iron platinum (space group I4_1/amd); r²SCAN + spin-orbit coupling; magnetocrystalline anisotropy K 2.04 MJ/m³; anisotropy energy E_ani 0.36 meV per magnetic atom; anisotropy field Ba 3.4 T; hardness parameter κ 1.06; upper bound on (BH)_max 456 kJ/m³; vs measured: FePt (L1_0, P4/mmm): magnetic anisotropy constant = 7 MJ/m³ (K1)
Fe5ZnAl2 (space group I4/mmm); r²SCAN + spin-orbit coupling; magnetocrystalline anisotropy K 0.53 MJ/m³; anisotropy energy E_ani 0.066 meV per magnetic atom; anisotropy field Ba 0.95 T; hardness parameter κ 0.58; upper bound on (BH)_max 394 kJ/m³
Ti6Co2Ni (space group Fmmm); r²SCAN + spin-orbit coupling; magnetocrystalline anisotropy K 0.0075 MJ/m³; anisotropy energy E_ani 0.0030 meV per magnetic atom
C10H14MnN4O8 (space group P-1); r²SCAN + spin-orbit coupling; magnetocrystalline anisotropy K 0.0085 MJ/m³; anisotropy energy E_ani 0.018 meV per magnetic atom
CoNi2PdN (space group P4/mmm); r²SCAN + spin-orbit coupling; magnetocrystalline anisotropy K -1.37 MJ/m³; anisotropy energy E_ani -0.15 meV per magnetic atom
MgTiCo2 (space group Fm-3m); r²SCAN + spin-orbit coupling; magnetocrystalline anisotropy K -0.55 MJ/m³; anisotropy energy E_ani -0.091 meV per magnetic atom
CaCrO3 (space group C2/c); r²SCAN + spin-orbit coupling; magnetocrystalline anisotropy K 0.25 MJ/m³; anisotropy energy E_ani 0.083 meV per magnetic atom
MnNiSi (space group Pnma); r²SCAN + spin-orbit coupling; magnetocrystalline anisotropy K 0.033 MJ/m³; anisotropy energy E_ani 0.0074 meV per magnetic atom; anisotropy field Ba 0.084 T; hardness parameter κ 0.21; upper bound on (BH)_max 61 kJ/m³
Ni2Cu (space group Cmcm); r²SCAN + spin-orbit coupling; magnetocrystalline anisotropy K 0.28 MJ/m³; anisotropy energy E_ani 0.028 meV per magnetic atom; anisotropy field Ba 1.7 T; hardness parameter κ 1.43; upper bound on (BH)_max 34 kJ/m³
ScZr2Co (space group P4mm); r²SCAN + spin-orbit coupling; magnetocrystalline anisotropy K -0.093 MJ/m³; anisotropy energy E_ani -0.047 meV per magnetic atom
LaCrFe11 (space group Imm2); r²SCAN + spin-orbit coupling; magnetocrystalline anisotropy K 0.20 MJ/m³; anisotropy energy E_ani 0.019 meV per magnetic atom; anisotropy field Ba 0.32 T; upper bound on (BH)_max 325 kJ/m³
NiPt (space group P2/m); r²SCAN + spin-orbit coupling; magnetocrystalline anisotropy K 1.80 MJ/m³; anisotropy energy E_ani 0.30 meV per magnetic atom; anisotropy field Ba 8.5 T; hardness parameter κ 2.83; upper bound on (BH)_max 56 kJ/m³
Ti2CoNiPt2Zn2 (space group P-4m2); r²SCAN + spin-orbit coupling; magnetocrystalline anisotropy K -0.23 MJ/m³; anisotropy energy E_ani -0.16 meV per magnetic atom
TiCoNiCu (space group F-43m); r²SCAN + spin-orbit coupling; magnetocrystalline anisotropy K -0.42 MJ/m³; anisotropy energy E_ani -0.12 meV per magnetic atom
MoPt6In (space group P4/mmm); r²SCAN + spin-orbit coupling; magnetocrystalline anisotropy K 1.43 MJ/m³; anisotropy energy E_ani 1.1 meV per magnetic atom
FePd12Pt3 (space group P4/mmm); r²SCAN + spin-orbit coupling; magnetocrystalline anisotropy K -0.41 MJ/m³; anisotropy energy E_ani -0.61 meV per magnetic atom
Ni2CoSi (space group P4/mmm); r²SCAN + spin-orbit coupling; magnetocrystalline anisotropy K 0.48 MJ/m³; anisotropy energy E_ani 0.13 meV per magnetic atom
C2H8MnN10 (space group P2_1); r²SCAN + spin-orbit coupling; magnetocrystalline anisotropy K 0.0018 MJ/m³; anisotropy energy E_ani 0.0023 meV per magnetic atom
LaFeCo3B (space group P6/mmm); r²SCAN + spin-orbit coupling; magnetocrystalline anisotropy K -1.71 MJ/m³; anisotropy energy E_ani -0.21 meV per magnetic atom
Hf2FeCo2 (space group Immm); r²SCAN + spin-orbit coupling; magnetocrystalline anisotropy K 0.45 MJ/m³; anisotropy energy E_ani 0.071 meV per magnetic atom
Ni2MnGe (space group P4/mmm); r²SCAN + spin-orbit coupling; magnetocrystalline anisotropy K 0.18 MJ/m³; anisotropy energy E_ani 0.021 meV per magnetic atom
EuB2H6 (space group C2/m); r²SCAN + spin-orbit coupling; magnetocrystalline anisotropy K 0.84 MJ/m³; anisotropy energy E_ani 0.40 meV per magnetic atom; anisotropy field Ba 2.0 T; hardness parameter κ 0.97; upper bound on (BH)_max 225 kJ/m³
Fe3InSnS2 (space group R-3m); r²SCAN + spin-orbit coupling; magnetocrystalline anisotropy K 0.035 MJ/m³; anisotropy energy E_ani 0.0086 meV per magnetic atom; anisotropy field Ba 0.13 T; hardness parameter κ 0.30; upper bound on (BH)_max 57 kJ/m³
Mg2FeRh3 (space group P4/mmm); r²SCAN + spin-orbit coupling; magnetocrystalline anisotropy K -0.65 MJ/m³; anisotropy energy E_ani -0.35 meV per magnetic atom
Fe8Co2Ge (space group C2/m); r²SCAN + spin-orbit coupling; magnetocrystalline anisotropy K 1.51 MJ/m³; anisotropy energy E_ani 0.12 meV per magnetic atom; anisotropy field Ba 1.7 T; hardness parameter κ 0.61; upper bound on (BH)_max 1003 kJ/m³
HfCoSi (space group Pnma); r²SCAN + spin-orbit coupling; magnetocrystalline anisotropy K 0.10 MJ/m³; anisotropy energy E_ani 0.027 meV per magnetic atom
Cr2Pt9Ge (space group P4/mmm); r²SCAN + spin-orbit coupling; magnetocrystalline anisotropy K -0.26 MJ/m³; anisotropy energy E_ani -0.15 meV per magnetic atom
MnTiS3 (space group R-3); r²SCAN + spin-orbit coupling; magnetocrystalline anisotropy K 0.0024 MJ/m³; anisotropy energy E_ani 0.0014 meV per magnetic atom
FeCo6Rh (space group Amm2); r²SCAN + spin-orbit coupling; magnetocrystalline anisotropy K 0.030 MJ/m³; anisotropy energy E_ani 0.0025 meV per magnetic atom
Ca2AgFeO3Se (space group P4/nmm); r²SCAN + spin-orbit coupling; magnetocrystalline anisotropy K -0.21 MJ/m³; anisotropy energy E_ani -0.16 meV per magnetic atom
Fe2Co3Si (space group Cmmm); r²SCAN + spin-orbit coupling; magnetocrystalline anisotropy K 0.24 MJ/m³; anisotropy energy E_ani 0.020 meV per magnetic atom; anisotropy field Ba 0.33 T; hardness parameter κ 0.30; upper bound on (BH)_max 401 kJ/m³
Fe5Ga3 (space group Cmmm); r²SCAN + spin-orbit coupling; magnetocrystalline anisotropy K 0.057 MJ/m³; anisotropy energy E_ani 0.0073 meV per magnetic atom; anisotropy field Ba 0.097 T; hardness parameter κ 0.18; upper bound on (BH)_max 108 kJ/m³